Simulation summary

Sr4PdAg2 (C2/m) | r2SCAN | DOS at the Fermi level 0.42 per eV per atom